Simulation summary

methylated amorphous SiO<sub>2</sub> as a model for SiOCH, with 2.8 Si–CH<sub>3</sub> nm⁻² and 1.4 OH nm⁻², imidazole adsorbed, supercell area of 1.45 nm²; transition-state theory on HSE06-D3(BJ)//r2SCAN+rVV10 (remark: not checked against measurements; one patch of a glass that a learned potential made; the slab may have a lower form); k<sub>B</sub> T² d ln k<sub>des</sub>/dT for molecular desorption at 250 °C 1.04 eV; log10 of the rate coefficient for molecular desorption in s⁻¹ at 150 °C 5.1; log10 of the rate coefficient for molecular desorption in s⁻¹ at 250 °C 7.5; log10 of the rate coefficient for molecular desorption in s⁻¹ at 350 °C 9.1; log10 of the rate coefficient for molecular desorption in s⁻¹ at 450 °C 10.2